DFT results

ωB97X-D3(BJ) run on gaseous CdI2, name: cadmium diiodide finished: zero-point energy = 0.035 eV
ωB97X-D3(BJ) run on gaseous LaMe⁻, doublet, anion of: methyllanthanum finished: zero-point energy = 0.847 eV, lowest harmonic wavenumber = 163 cm-1, highest harmonic wavenumber = 3048 cm-1
ωB97X-D3(BJ) run on gaseous ZrCl(NMe2)2⁺, singlet, cation of: chlorobis(dimethylamido)zirconium finished: zero-point energy = 4.531 eV
ωB97X-D3(BJ) run on gaseous RuFCl2⁺, triplet, cation of: dichlorofluororuthenium (remark: a ground state's spin is unsure) finished: zero-point energy = 0.136 eV
ωB97X-D3(BJ) run on gaseous MgCl, name: magnesium monochloride finished: zero-point energy = 0.029 eV, harmonic wavenumber = 468 cm-1
ωB97X-D3(BJ) run on gaseous Mn(EtCp)2⁻, singlet, anion of: bis(ethylcyclopentadienyl)manganese finished: zero-point energy = 7.651 eV
ωB97X-D3(BJ) run on gaseous Al2Cl6, name: aluminium trichloride dimer finished: zero-point energy = 0.308 eV, lowest harmonic wavenumber = 9 cm-1, highest harmonic wavenumber = 636 cm-1
ωB97X-D3(BJ) run on gaseous MoI4⁻, quartet, anion of: molybdenum tetraiodide finished: zero-point energy = 0.068 eV, lowest harmonic wavenumber = 24 cm-1, highest harmonic wavenumber = 257 cm-1
ωB97X-D3(BJ) run on gaseous SnH3(NiPr2)⁺, doublet, cation of: (diisopropylamido)trihydridotin finished: zero-point energy = 5.905 eV
ωB97X-D3(BJ) run on gaseous GeCl2(NH3), name: amminedichlorogermanium finished: zero-point energy = 1.126 eV, lowest harmonic wavenumber = 84 cm-1, highest harmonic wavenumber = 3620 cm-1
ωB97X-D3(BJ) run on gaseous TaCl4(dmp)⁻, doublet, anion of: tetrachloro(3-dimethylaminopropyl)tantalum finished: zero-point energy = 4.754 eV
ωB97X-D3(BJ) run on gaseous BHMeCl, name: chloro(methyl)borane finished: zero-point energy = 1.365 eV, lowest harmonic wavenumber = 59 cm-1, highest harmonic wavenumber = 3159 cm-1
ωB97X-D3(BJ) run on gaseous RuHCl⁺, quartet, cation of: chlorohydridoruthenium finished: zero-point energy = 0.205 eV
ωB97X-D3(BJ) run on gaseous MoSCl⁺, triplet, cation of: chlorosulfidomolybdenum finished: zero-point energy = 0.078 eV
ωB97X-D3(BJ) run on gaseous Rh(hfac)(C2H4)2⁻, doublet, anion of: bis(ethylene)(hexafluoroacetylacetonato)rhodium finished: zero-point energy = 4.775 eV
ωB97X-D3(BJ) run on gaseous dmap⁺, singlet, rearranged, cation of: 1-dimethylamino-2-propoxyl radical finished: zero-point energy = 4.725 eV